| Crystal | Space group | Case | Functional | Remark | Result |
|---|---|---|---|---|---|
| Zn8NbHf3 | No. 156 | - | DFT (PBEsol) | - | density of states within about 0.4 eV of the Fermi level 0.852 states/eV per atom |
| CaFeNiSi2 | F222 | - | r2SCAN+rVV10 | - | density of states within about 0.4 eV of the Fermi level 0.497 states/eV per atom; energy relative to the I-4m2 order -0.885 meV/atom |
| CrFeB4 | P6/mmm | - | hybrid DFT (HSE06) | doubtful: it relaxed to a cell whose proportions differ from the given one's by over 8% | density of states within about 0.4 eV of the Fermi level 0.194 states/eV per atom; spin polarisation near the Fermi level -5.57 %; largest spin moment on one atom 3.455 μB |
| Al4Rh4Ir4CdSc3 | No. 215 | - | optB88-vdW | doubtful | density of states within about 0.4 eV of the Fermi level 0.224 states/eV per atom |
| GaPdSc | No. 62 | - | SCAN+rVV10 | - | density of states within about 0.4 eV of the Fermi level 0.486 states/eV per atom |
| pyrochlore Mo2Y2O7 | - | 15 GPa | DFT (PBEsol) | - | density of states within about 0.4 eV of the Fermi level 0.334 states/eV per atom; spin polarisation near the Fermi level 64.00 %; largest spin moment on one atom 1.650 μB |
| Sc3Sb2Te | P63/mmc | - | TM | - | density of states within about 0.4 eV of the Fermi level 0.415 states/eV per atom |
| RuSrO3 | No. 62 | +2.25% shear, axes [010] and [100] | DFT (PBEsol) | - | density of states within about 0.4 eV of the Fermi level 0.833 states/eV per atom; energy relative to the unstrained cell 1.207 meV/atom; shear stress 1.459 GPa |
| Ti2RuCu | No. 123 | - | DFT (r2SCAN) | - | density of states within about 0.4 eV of the Fermi level 0.816 states/eV per atom |
| CoMoNb | No. 8 | 7.5 GPa | DFT (PBEsol) | - | density of states within about 0.4 eV of the Fermi level 1.000 states/eV per atom |
| AlNi5 | No. 59 | - | WC | - | density of states within about 0.4 eV of the Fermi level 1.411 states/eV per atom; spin polarisation near the Fermi level -15.93 %; largest spin moment on one atom 0.185 μB |
| In2C3P6 | No. 65 | - | DFT (r2SCAN) | - | density of states within about 0.4 eV of the Fermi level 0.318 states/eV per atom; shear modulus (Hill average) 7.73 GPa; Young's modulus (Hill average) 21.22 GPa; Poisson's ratio (Hill average) 0.372; longitudinal speed of sound in a polycrystal 3.374 km/s; transverse speed of sound in a polycrystal 1.523 km/s |
| MnAu5Al | P4/mmm | - | hybrid DFT (HSE06) | - | density of states within about 0.4 eV of the Fermi level 0.257 states/eV per atom; largest spin moment on one atom 4.653 μB |
| Mo2WTaS8 | No. 156 | - | DFT (LDA) | - | density of states within about 0.4 eV of the Fermi level 0.186 states/eV per atom |
| InAlIr2O8 | No. 2 | - | DFT (PBEsol) | - | density of states within about 0.4 eV of the Fermi level 0.494 states/eV per atom |
| Mo3Ba2O8 | No. 12 | - | DFT (r2SCAN) | - | density of states within about 0.4 eV of the Fermi level 0.245 states/eV per atom; spin polarisation near the Fermi level 99.05 %; largest spin moment on one atom 2.136 μB |
| C8H6As2O2Te4 | P-1 | at 1.5 GPa | r2SCAN+D3(BJ) | - | density of states within about 0.4 eV of the Fermi level 0.115 states/eV per atom |
| ordered NbMo2.5W2.5 | No. 13 | +1% (001) biaxial strain, out-of-plane dimension fixed | DFT (r2SCAN) | - | density of states within about 0.4 eV of the Fermi level 0.465 states/eV per atom; energy relative to the unstrained cell 6.353 meV/atom; mean in-plane stress, positive in tension 6.253 GPa |
| MnW5 | Cmmm | spins alternating (001) planes | DFT (r2SCAN) | - | density of states within about 0.4 eV of the Fermi level 0.704 states/eV per atom; largest spin moment on one atom 2.307 μB |
| Nb2Sn2PtS10 | No. 164 | 4 GPa | rev-vdW-DF2 | - | density of states within about 0.4 eV of the Fermi level 0.282 states/eV per atom |
| AgCuNi12Ir2 | No. 65 | - | DFT (r2SCAN) | - | density of states within about 0.4 eV of the Fermi level 1.084 states/eV per atom; spin polarisation near the Fermi level -61.10 %; largest spin moment on one atom 0.783 μB |
| Ga2ZnY3 | No. 139 | (001) biaxial strain, ε = +3% | SCAN+rVV10 | - | density of states within about 0.4 eV of the Fermi level 0.577 states/eV per atom |
| Fe3In2B2 | Cmmm | spins alternating (001) planes | DFT (PBEsol) | - | density of states within about 0.4 eV of the Fermi level 0.706 states/eV per atom; largest spin moment on one atom 2.032 μB; energy relative to the ferromagnetic start -0.01 meV per Fe atom |
| Cu3V4LuO12 | No. 204 | - | GAM | - | density of states within about 0.4 eV of the Fermi level 0.367 states/eV per atom; spin polarisation near the Fermi level 77.17 %; largest spin moment on one atom 0.957 μB |
| ZrSeTe | No. 5 | - | vdW-DF2 | - | density of states within about 0.4 eV of the Fermi level 0.219 states/eV per atom |
| CrAs3Se6S2 | No. 12 | - | vdW-DF2 | - | density of states within about 0.4 eV of the Fermi level 0.400 states/eV per atom; spin polarisation near the Fermi level 2.66 %; largest spin moment on one atom 2.424 μB |
| UGa | Cmmm | started as Cmcm | DFT (PBEsol) | doubtful | density of states within about 0.4 eV of the Fermi level 1.978 states/eV per atom; largest spin moment on one atom 0.910 μB |
| Ta3Nb4C2N5 | R3m | - | TASK | - | density of states within about 0.4 eV of the Fermi level 0.345 states/eV per atom |
| NbCu2CoAl2 | Pmma | +2% uniaxial strain along [010] | DFT (r2SCAN) | - | density of states within about 0.4 eV of the Fermi level 0.543 states/eV per atom; energy relative to the unstrained cell 1.341 meV/atom; uniaxial stress, positive in tension 1.265 GPa |
| Cu6GdLaCa | No. 191 | - | hybrid DFT (HSE06) | - | density of states within about 0.4 eV of the Fermi level 0.477 states/eV per atom; spin polarisation near the Fermi level 6.92 %; largest spin moment on one atom 7.266 μB |
| Zn4Sn4Se7Te | No. 156 | in the Hg4Zn4Se7Te lattice | DFT (r2SCAN) | - | density of states within about 0.4 eV of the Fermi level 0.128 states/eV per atom |
| W2Hf | No. 194 | - | r2SCAN+SOC | - | density of states within about 0.4 eV of the Fermi level 0.498 states/eV per atom |